Calculated properties

Compound; Symmetry; Case; Method; Remark; Result
α-cristobalite SiO2(101) slab with single (Q3) silanols at a coverage of 4.9 nm⁻²; -; "surface O atom (bonded to H and Si, and to Al of the adsorbate; donating an H bond to O; 0.1 Å below the adsorbate-free surface's top heavy atom) beside intact adsorbed AlI3, surface coverage 0.61 nm⁻²"; HSE06 ΔSCF on r2SCAN+rVV10 geometries; its lab check passed, but had no case like this; "O 1s core-level binding energy (CLBE, from the surface's pre-adsorption vacuum level, aligned to one measured peak) 539.87 eV; binding energy offset of the oxygen 1s photoemission peak from the substrate's own peak 1.92 eV"
hydroxylated α-Al2O3(1-102), with 4.1 terminal OH and 4.1 bridging OH per nm², after replacing 5.8 OH per nm² by Cl; -; removal of one surface atom as AlCl3(g), lateral cell area of 1.22 nm²; HSE06//r2SCAN+rVV10; "not checked against measurements; a rebuilt layer, which a real surface needn't reach; an upper bound; the starting surface has a lower form"; energy of removal at the most favourable site found, using surface ligands where any are needed 2.88 eV
solid V(C11H21Si2)2 (C11H21Si2 has SMILES C[Si](C)(C)c1cc[c-]([Si](C)(C)C)c1); -; molecular crystal, space group C2/c, 2 formula units per primitive cell; PBE0-D4//rev-vdW-DF2; the same calculation in rev-vdW-DF2 missed its lab check on differences between like compounds; "energy of sublimation in the static-lattice approximation 118.6 kJ/mol; Δ_subH at 298 K 114.7 kJ/mol; D4 dispersion contribution to the static sublimation energy 146.1 kJ/mol"
HfZrO4; No. 7; Ta substitutional on Hf, polar orthorhombic phase, Hf and Zr in alternate (001) planes, charge 0, spin 1/2, about C1 symmetry, nucleus: O with 1 Ta at 2.09 Å, 2 Zr at 2.14 to 2.25 Å and 1 Hf at 2.28 Å, 2.09 Å from the atom with the most spin; PBEsol on HSE06 geometries; -; "a_iso(¹⁷O) 2.07 MHz; anisotropic ¹⁷O hyperfine coupling constant b (A∥ = a + 2b) -1.94 MHz; oxygen-17 quadrupole coupling constant (QCC) -1.58 MHz; integrated spin magnetization in the atom's Voronoi volume 0.022 electrons"
wurtzite Al0.67Sc0.33N(0001) film sandwiched between two Pt(111) electrodes under short-circuit boundary conditions; -; 8 cation planes thick, ordered alloy with zigzag chains of the rarer cation, fcc Pt strained to fit the film, abrupt single-domain model, polarized from bottom to top, with one added N atom in the bottom electrode, one per 55 Å², neutral cell, planes counted from the interface that the polarization points away from; r2SCAN+rVV10; not checked against measurements; "local band energy relative to E_F in cation plane 7, with the defect minus without 0.01 eV; local band energy relative to E_F in cation plane 8, with the defect minus without 0.01 eV"
GaAs; No. 216; Ga-site Mn at the Ga-core Frank partial dislocation of vacancy character, b = 1/3⟨111⟩, line direction ⟨110⟩, stacking fault on (111), lowest-energy core structure found, one defect per 16.0 Å of dislocation line; DFT (r2SCAN); -; "nearest-neighbour distance of Mn in the bulk, charge state -1 2.49 Å; Lowdin charge of Mn, bulk defect in charge state -1 1.06 e; Hirshfeld-projected atomic moment of manganese in the bulk for defect charge -1 4.35 μB"
Cu(dmap)2 adsorbed on Al-terminated θ-CuAl2(001) precovered with 1.1 dmap per nm²; -; 1.83 nm² cell, dmap: 1-dimethylamino-2-propoxide; rev-vdW-DF2; "this method missed its lab check on clean surfaces; the surface itself rearranges; a bond is so stretched that an adsorbate may be little more than its pieces; the clean surface was searched harder than the layer; it binds differently on the clean surface"; adsorption energy relative to that on the clean surface (positive = destabilized) 0.56 eV
F diffusion along the Σ7 (321)[-111] symmetric tilt grain boundary in bcc Mo; -; -; DFT (r2SCAN); this method missed its lab check; "E_m(F_i) along [-111] 0.46 eV; E_m(F_i) along [1-45] 2.57 eV"
N-decorated regular Ge-Ge bond near the GeO2/Ge(001) interface; -; 1.1 Å from interface 1 on the Ge side; hybrid DFT (HSE06); "one site in one model; this method missed its lab check"; isotropic part of the 73Ge hyperfine tensor at the atom with the largest spin, charge state 0 -224.5 MHz
wurtzite AlN; -; Zr-Ge pair (Zr(Al)–Ge(Al)), ground-state configuration in each charge state; hybrid DFT (HSE06); not checked against measurements; "variation in defect formation energy with Fermi level at the top of the valence band, charge state -1, isotropic volume change of -1.5% 321 meV; variation in defect formation energy with Fermi level at the top of the valence band, charge state -1, isotropic volume change of +1.5% -316 meV; ΔE_form (-2% biaxial strain, (001) plane, q = -1, E_F at VBM) 768 meV; ΔE_form (+2% biaxial strain, (001) plane, q = -1, E_F at VBM) -801 meV; strain-induced shift in formation energy for the lowest-energy defect orientation, uniaxial stress along [100], -1% strain, q = -1, E_F = E_VBM 138 meV; strain-induced shift in formation energy for the lowest-energy defect orientation, uniaxial stress along [100], +1% strain, q = -1, E_F = E_VBM -148 meV"
the reaction Ir(MeCp)(chd)* + H* → Ir(chd)* + MeCpH* on Ir(100); -; MeCpH: 1-methylcyclopentadiene, chd: 1,3-cyclohexadiene; rev-vdW-DF2; "this method puts whole depositions too far uphill; an adsorbate's ring lies on the surface, and has nearly left its metal"; ΔE of reaction with adsorbates at infinite separation -0.40 eV
gaseous Ni(OH)(acac); -; name: (acetylacetonato)(hydroxo)nickel; G0W0@ωB97X-D3(BJ)//ωB97X-D3(BJ); not checked against measurements; "BE of occupied level 13 (levels counted from the highest, degeneracies grouped) 12.0 eV; BE of occupied level 14 (levels counted from the highest, degeneracies grouped) 12.4 eV; BE of occupied level 15 (levels counted from the highest, degeneracies grouped) 12.8 eV; BE of occupied level 16 (levels counted from the highest, degeneracies grouped) 12.9 eV; BE of occupied level 17 (levels counted from the highest, degeneracies grouped) 13.3 eV; BE of occupied level 18 (levels counted from the highest, degeneracies grouped) 13.4 eV"
the reaction CH3CHCH2* → CH2CHCH2* + H* on Al-terminated NiAl(100); -; -; harmonic transition-state theory on rev-vdW-DF2; this method missed its lab check on barriers; "log10(k_f/s⁻¹) at 200 °C 4.1; log10(k_f/s⁻¹) at 300 °C 5.6; log10(k_f/s⁻¹) at 400 °C 6.7; log10 k_b (s⁻¹ per site, unit coverages) at 300 °C 2.2; log10 of the reactive sticking probability at 300 °C 0.0"
RuO4 on mono-Cl-terminated Ge(100)-(2×1), both dimer atoms carrying one Cl each; -; coverage 0.78 per nm², reacted: 2 of its O on 1 Ge, 1 of its O on 2 Ge, inserted into a surface bond, and in the surface 2 Ge-Ge bonds opened; rev-vdW-DF2//r2SCAN+rVV10; "not checked against measurements; other products may be lower"; energy of reactive adsorption from the gas phase, negative for exothermic adsorption -1.47 eV
zinc-blende InP; -; P-Be pair (P(In)–Be(In)), charge -1, atom: Be with 4 P at 2.22 Å, part of the defect; HSE06 ΔSCF on r2SCAN geometries; "such values missed their lab check, which had only other elements; one k-point can split like atoms by about 0.3 eV"; Be 1s BE shift referenced to the beryllium-on-indium defect with charge -1 -0.20 eV
amorphous In-Ga oxide (In:Ga = 1:2); -; "O atom (bonded to 2 In and 1 Ga; 3.89 Å from the defect) at an O vacancy (charge 0; the missing O was bonded to 3 Ga; nearest metals Ga at 1.5 Å, In at 2.2 Å, Ga at 2.8 Å, Ga at 2.9 Å and Ga at 3.4 Å)"; HSE06 on r2SCAN geometries; "such values missed their lab check; a learned potential made the glass"; ¹⁷O quadrupole coupling constant (C_Q) 6.17 MHz